The band of the O-H stretch of OH bonded to two Hf (one mode per cell) at the reacting site after the step O-H* + SiMe3(NMe2) → O-SiMe3* + HNMe2 on hydroxylated monoclinic HfO2(-111), with 2.3 terminal OH and 2.3 bridging OH per nm² (1.3 nm² cell) was studied in rev-vdW-DF2 (remark: the product may have lower forms), where its mean bond length ⟨r⟩ of the stretching bonds equals 0.976 Å. The band of the C-C stretch of CH bonded to two C and Ru (mixed with the skeletal bend at Ru bonded to five C and two O; the lower in wavenumber of 2 such; one mode per cell) at the reacting site after the step O-H* + RuCp2 → O-Ru(C5H5)* + CpH on (101)-oriented alpha-cristobalite SiO$_{2}$ with 4.9 Q3 Si-OH surface sites per nm² (cell covering 1.6 square nanometres) was studied in r²SCAN+rVV10 (remark: the product may have lower forms), where its mean bond length ⟨r⟩ of the stretching bonds equals 1.435 Å, its longitudinal Cartesian force constant between the bonded atoms equals 27.6 eV/Å² and its band composition (share of the assigned motion) equals 63 %. Within DFT (PBEsol), the band of the N-C stretch of CH2 bonded to C and N (mixed with the N-C stretch of CH3 bonded to N; skeletal bend at Si bonded to N and three Si; one mode per cell) at the reacting site after the step Si-H* + Hf(NEtMe)4 → Si-NEtMe* + HfH(NEtMe)3 on H-terminated Si(100)-(2×1) (one H per dimer atom) (cell covering 1.2 square nanometres) (remark: the product may have lower forms) is found to have a mean bond length ⟨r⟩ of the stretching bonds of 1.455 Å. The band of the Si-N stretch of NH2 bonded to Si (mixed with the motion of the slab's own bonds; 3 modes per cell) at the reacting site before the step N-H* + MoCl5 → N-MoCl4* + HCl on β-Si3N4(0001) with 6.0 NH2 and 6.0 NH per nm² (1.5 nm² cell) was studied in rev-vdW-DF2, where its mean bond length ⟨r⟩ of the stretching bonds equals 1.741 Å. Within DFT (PBEsol), the band of the O-H stretch of OH bonded to two Al (one mode per cell) at the reacting site after the step O-H* + SiH3(NSi2H6) → O-SiH3* + disilazane on (0001)-oriented α-Al$_{2}$O$_{3}$ with a hydroxylated surface (15.3 bridging OH sites/nm²) (cell covering 1.4 square nanometres) (remark: the product may have lower forms) is found to have a mean bond length ⟨r⟩ of the stretching bonds of 0.975 Å. Within HSE06-D3(BJ), the band of the N-H stretch of hydrogen-bonded NH2 bonded to Al (one mode per cell) at the reacting site after the step N-H* + HfCl4 → N-HfCl3* + HCl on AlN(10$\bar{1}$0) slab with a single H adsorbed on every top-layer N and a single NH$_{2}$ on every top-layer Al (cell covering 0.9 square nanometres) (remark: the product may have lower forms) is found to have a mean bond length ⟨r⟩ of the stretching bonds of 1.020 Å. The band of the antisymmetric Ru-O stretch of O bonded to three Ru (8 modes per cell) on Ru(0001), with a quarter layer of O in hcp hollows (2×2) (cell covering 1.0 square nanometres) was studied in DFT (PBEsol), where its mean bond length ⟨r⟩ of the stretching bonds equals 1.995 Å. Within rev-vdW-DF2, the band of the O-H stretch of hydrogen-bonded OH bonded to three Zn (4 modes per cell) on hydroxylated w-ZnO(10$\bar{1}$0) with terminal OH, bridging OH and H$_{2}$O coverages of 3.0, 3.0 and 3.0 nm⁻² respectively (cell covering 1.3 square nanometres) is found to have a mean bond length ⟨r⟩ of the stretching bonds of 1.011 Å. Within DFT (PBEsol), the band of the symmetric Mo-O stretch of O bonded to Mo (one mode per cell) at the reacting site after the step Ge-H* + MoO2Cl2 → Ge-MoO2Cl* + HCl on H-terminated Ge(100)-(2×1) (one H per dimer atom) (cell covering 1.3 square nanometres) (remark: the product may have lower forms) is found to have a mean bond length ⟨r⟩ of the stretching bonds of 1.688 Å.